DFT results

crystal  symmetry  functional  remark  mixing energy relative to Al6P2As3Sb and In6P2As3Sb in the Cm structure [meV atom⁻¹]
Al5InP2As3Sb  P1  GGA-PBEsol  doubtful: it includes the strain energy of another functional's geometry  -2.720